{"formula": "cation–anion codoped Pca2₁ Hf₀.₅Zr₀.₅O₂ (Al on 6.25% of cation sites, H on 3.12% of anion sites)", "case": "zero stress, one Hf₁₅Zr₁₅Al₂O₆₂H₂ special quasirandom structure (SQS)", "xc": "r2SCAN+rVV10", "mean net Bader charge of Al [e]": 2.59, "mean net Bader charge of Hf [e]": 2.72, "mean net Bader charge of Zr [e]": 2.68, "mean net Bader charge of O [e]": -1.37, "mean net Bader charge of H [e]": -0.63}